Simulation summary

Calculations on CH$_{3}$CH$_{2}$I* → CH$_{3}$CHI* + H* on Ru(0001) with RPBE//rev-vdW-DF2 (remark: only an estimate, as no saddle converged; further bonds break past the saddle; the top lies below the separated reactants or products) yield an activation energy from the adsorbed reactant of 0.45 eV and a transition-state energy relative to the gas-phase reactant of 0.00 eV.